Calculated properties

| Compound | Space group | Case | Functional | Remark | Result |
|---|---|---|---|---|---|
| gas-phase dissociative electron attachment e⁻ + GeH3(NEt2) → GeH2(NEt2) + H⁻ | - | - | CCSD(T)//ωB97X-D3(BJ) | not checked against measurements | 0 K thermochemical threshold energy 2.66 eV |
| amorphous-phase SiO2, θ(F) = 4.1 nm⁻² | - | ligand transfer F* + HI → I* + HF, which hands I to a top Si atom (originally bonded to 3 O and 1 F), 1.45 nm² cell | HSE06-D3(BJ)//r2SCAN+rVV10 | r2SCAN+rVV10 missed its lab check on barriers; one patch of a glass that a learned potential made; the surface is metastable, as it has a lower form | Ea from the adsorbed state 1.99 eV; transition-state energy relative to the separated reactants 1.60 eV; activation energy of the reverse reaction, measured from the adsorbed products 1.14 eV; overall barrier including desorption (largest rise from any state to a later one) 1.99 eV |
| GaSb (F-43m) with Se on 3.12% of the Sb sites (5.5×10²⁰ cm⁻³) | - | periodic array of neutral dopants, at the undoped r2SCAN+rVV10 lattice, no spin-orbit coupling | r2SCAN | the same calculation in HSE06 missed its lab check | computed ΔEg on doping (host-like band edges) -0.066 eV |
| clean AlN(11-20) | - | neutral Zn atom on Al's site, 1.07 nm² cell | r2SCAN+rVV10 | charges from the smooth valence density | Bader charge of the Zn atom (in the top atomic layer) 1.08 e; Bader charge of the Zn atom (in the second atomic layer) 1.09 e; Bader charge of the Zn atom (in the third atomic layer) 1.08 e; Bader charge of the Zn atom (in the fourth atomic layer) 1.08 e; Bader charge of the Zn atom (in the fifth atomic layer) 1.09 e |
| monoclinic ZrO2 | P21/c | As on O's site, on the O site with 4 Zr neighbours at a mean 2.21 Å, net spin 0 μB at charge +3 and 1 μB at charge +2, in a metastable form at charge +2 | HSE06 | it has rearranged away from the named sites; one charge is never the lowest (negative U); from an extrapolated curve; such values missed their lab check | Franck–Condon relaxation energy in charge state +2 after a vertical transition from charge state +3 0.74 eV; Huang-Rhys parameter for charge state +2, from the relaxed geometry of charge state +3 16 |
| anatase TiO2 | I41/amd | vacancy of Ti, net spin 2 μB at charge 0 and 1 μB at charge -1, in a metastable form at charge -1 | r2SCAN | one charge is never the lowest (negative U); this method missed its lab check | (0/1-) CTL above the VBM 1.38 eV; (0/1-) CTL below the CBM 1.14 eV |
| H2O2* dissociation to OOH* + H* on O/Rh(111) with 11.9 O atoms/nm² | - | 1.01 nm² cell | r2SCAN+rVV10//rev-vdW-DF2 | the same calculation in rev-vdW-DF2 missed its lab check on clean surfaces' barriers; the layer rearranges into a higher form than its reference, and a lower one may exist; an adsorbed state may be short-lived; the slab's lower magnetic state isn't used | Ea,rev (from separately adsorbed products) 0.25 eV |
| amorphous Ga2O3 (a-Ga2O3) | - | O atom (bonded to 3 Ga; 2.90 Å from the defect) at an O vacancy holding one H (charge -1; as H on metal; the missing O was bonded to 3 Ga; nearest metals Ga at 1.7 Å, Ga at 1.9 Å, Ga at 2.1 Å, Ga at 3.1 Å and Ga at 3.3 Å) | r2SCAN | such values missed their lab check; a learned potential made the glass; metals trap two of the electrons; includes a lasting rearrangement of the glass | ¹⁷O C_Q 4.90 MHz; quadrupolar asymmetry parameter ηQ 0.70 |
| HfZrO4 | Pc | pair made of an Al-for-Zr substitution and a F-for-O substitution, polar orthorhombic phase, Hf and Zr in alternate (001) planes, charge +1, spin 1/2, on the O site with 2 Hf and 1 Zr at a mean 2.11 Å, about C1 symmetry, nucleus: Zr with 7 O at 2.08 to 2.26 Å, 3.6 Å from the atom with the most spin | HSE06 | a lower, rearranged state exists; the isotropic part is numerically unsure by about 3 MHz; the isotropic part lacks core polarization | ⁹¹Zr hyperfine interaction tensor eigenvalue closest to zero 4.44 MHz; zirconium-91 principal hyperfine coupling (intermediate in magnitude) 5.29 MHz; largest-magnitude principal value of the ⁹¹Zr hyperfine tensor 5.44 MHz |
| CuCl adsorbed on the C2H5-precovered Al-terminated θ-CuAl2(001) surface (6.2 C2H5/nm²) | - | 1.46 nm² cell | rev-vdW-DF2 | this method missed its lab check on clean surfaces; the surface itself rearranges; an adsorbed state may be short-lived; the layer has a lower arrangement that the search missed | E_ads − E_ads(clean surface), positive if weaker 0.76 eV |
| non-crystalline In-Zn oxide of metal composition In:Zn = 5:1 | - | O atom (bonded to 3 In and 1 Zn; 3.93 Å from the defect) at an O vacancy with one H 2.3 Å away (charge -1; as H on metal; the missing O was bonded to 1 In and 2 Zn; the metals nearest to the vacant site are Zn at 1.5 Å, Zn at 1.6 Å, In at 1.8 Å, In at 3.0 Å and In at 3.7 Å) | r2SCAN | such values missed their lab check; a learned potential made the glass; it may ionize in a larger cell; metals trap two of the electrons, and in HSE06 such forms are almost never as stable as charge +1 | ¹⁷O C_Q 3.45 MHz; quadrupolar asymmetry parameter ηQ 0.77 |
| Ir_Ru defect 4.6 Å below the Ru(10-10) surface | - | - | r2SCAN+rVV10 on rescaled rev-vdW-DF2 geometries | the same calculation in rev-vdW-DF2 missed its lab check on pure metals | E_sub (Ir replacing Ru, solid Ir and Ru as references) -0.25 eV |
| macedonite (PbTiO3) | - | Re-for-Pb substitution | HSE06 | this charge state isn't settled | closest rhenium–oxygen distance, charge state -1 2.02 angstrom; displacement of Re from the lattice site in charge state -1 1.44 angstrom; closest rhenium–oxygen distance, charge state -2 2.03 angstrom; displacement of Re from the lattice site in charge state -2 1.47 angstrom; closest rhenium–oxygen distance, charge state -3 2.04 angstrom; displacement of Re from the lattice site in charge state -3 1.51 angstrom |
| O interstitial near the amorphous HfO2/amorphous InGaZnO4 interface | - | 0.8 Å into the amorphous InGaZnO4 from interface 2, bonded to 1 Hf + 1 In + 1 O at charge +1, bonded to 1 Ga + 2 Hf at charge -2 | HSE06 | one site in one model | net spin moment of the cell at charge -2 0.00 μ_B; minimum bond length at the O atom (O–Ga bond), charge state -2 1.934 angstrom; IAO charge of the O atom, charge state -2 -0.81 e |
| O interstitial near the amorphous HfO2/amorphous InGa3Zn2O8 interface | - | 1.1 Å into the amorphous InGa3Zn2O8 from interface 1, bonded to 1 Hf + 1 O at charge +2, bonded to 1 Ga + 1 Hf + 1 In at charge -2 | TASK | one site in one model; a metastable level in HSE06; the glass itself may hold the carrier; includes a wider rearrangement of the stack; not converged with the cell's size; the same calculation in HSE06 missed its lab check | trap energy ET − EV for the 0/-1 transition, with respect to the a-InGa3Zn2O8 valence band 0.78 eV; trap energy ET − EV for the -1/-2 transition, with respect to the a-InGa3Zn2O8 valence band 0.51 eV |
| Zn–O cleavage by HF(aq) in Zn(OH)(H2O)2–OGa(OH)2(H2O) (In, Ga, Zn or Sn oxide model cluster, e.g. for IGZO or ITO) | - | 3 further explicit waters, etchant at 1 mol/L, a path on which the metal first binds the new group | r2SCAN-D4/SMD//B3LYP-D4 | this method missed its lab check; the metal has fewer neighbors than in many solids, so may react far more easily than its film; the metal may hold too few waters; ωB97M-V's barriers on metals are below measured ones; forms with a further bridge, which can be much lower, were left out | ΔG‡(25 °C, largest rise from reactants or any earlier minimum) 31.6 kJ mol⁻¹; log10 of the Eyring rate constant per bond (s⁻¹) at 25 °C and 1 M etchant 7.3 |
| Zn on Al's site near the interface of amorphous Al2O3 on amorphous InGaZnO4 | - | 5.0 Å into the amorphous Al2O3 from interface 1, at a site bonded to 5 O | r2SCAN | one site in one model; the glass itself may hold the carrier; not converged with the cell's size; the same calculation in HSE06 missed its lab check | trap energy ET − EV for the 0/-1 transition, with respect to the a-InGaZnO4 valence band 0.92 eV |
| monoclinic HfO2 | - | pair made of a Lu-for-Hf substitution and a Nb-for-Hf substitution, charge +1, spin 1/2, about C1 symmetry, nucleus: O with 3 Hf at 2.03 to 2.16 Å, 2.74 Å from the atom with the most spin | HSE06 | - | smallest-magnitude principal value of the ¹⁷O hyperfine tensor 0.17 MHz; ¹⁷O principal hyperfine coupling constant (middle by magnitude) 0.56 MHz; ¹⁷O A-tensor eigenvalue of largest magnitude -31.7 MHz; core contribution to the ¹⁷O Fermi contact term 8.99 MHz |
| IrO2 | P42/mnm | S interstitial migration, at rest S takes a site of O and pushes that atom out, in the fastest direction, along [001], under 1 bar each of H2S and H2, as if the solution stayed dilute and no compound formed | RPBE + harmonic transition-state theory on rescaled r2SCAN geometries and vibrations | not checked against measurements | common logarithm of the permeability coefficient in atoms per metre per second at 100 °C -61.7; common logarithm of the permeability coefficient in atoms per metre per second at 400 °C -25.5; common logarithm of the permeability coefficient in atoms per metre per second at 800 °C -8.5 |
| otherwise bare GaSb(110) | - | reaction Cl* + H* → HCl(g) (recombinative desorption) at two bonded surface atoms (Ga-Cl and Sb-H), 1.58 nm² cell | transition-state theory on rev-vdW-DF2//r2SCAN+rVV10 | r2SCAN+rVV10 missed its lab check on barriers | log k (base 10, s⁻¹), 400 °C 5.2; log k (base 10, s⁻¹), 550 °C 6.7; log k (base 10, s⁻¹), 700 °C 7.7 |
| 4-atom nickel cluster supported on β-Si3N4(10-10) bearing 4.5 NH2 and 4.5 NH per square nanometre | - | lowest form found, unreacted with the surface | PBEsol | the same calculation in r2SCAN+rVV10 missed its lab check; an atom lies within the surface; rests on an intact structure that is metastable against reacting with the surface | E_frag (2 + 2 atoms, fragments adsorbed) 2.30 eV |
| Si | - | pair made of a substitutional Au dopant and a vanadium interstitial defect, charge +1, spin 1/2, about C2v symmetry, nucleus: Si with 4 Si at 2.33 to 2.42 Å and 1 V at 2.47 Å, 2.47 Å from the atom with the most spin, mean of 2 alike | DD-PBE0 on HSE06 geometries | the ground state is unsure; may be spin-contaminated; rough, as it's sensitive to the k-mesh; the isotropic part lacks core polarization | ²⁹Si isotropic hyperfine coupling constant 32.1 MHz; A_dip(²⁹Si) (A∥ = A_iso + 2A_dip) 1.84 MHz |
| PbS | Fm-3m | (111) surface, 17.3 Å slab, with a stepped cut in a cell of 8.45 × 8.45 Å at 60°, on one of the slab's two faces, for the outermost Pb atom | r2SCAN | may depend on the slab's thickness | Bader charge 0.94 e; nearest Pb–S separation 2.701 angstrom |
| polar o-phase ZrO2 (Pca2_1) doped with Mg on 3.12% of cation sites, with 1.56% of the O sites vacant for charge compensation and a further 3.12% vacant uncompensated | - | stress-free, one quasi-random Zr31MgO61 cell, single domain, axis 1 the long one and 3 along the polarization as counted from fluorite | r2SCAN | not checked against measurements; functionals disagree widely | piezoelectric modulus d33 -2.4 pm/V; effective thin-film piezoelectric constant d33,f, clamped in plane, along c -3.45 pm/V |